Calculated properties

[GGA-PBEsol] Ru on the W site at the (112)[11̄0] symmetric tilt grain boundary in C11b WSi₂, 1 solute atom per 0.82 nm² (remark: not checked against measurements): minimum segregation energy over all sites, relative to a substitutional site in bulk WSi₂ (negative if bound) = -0.41 eV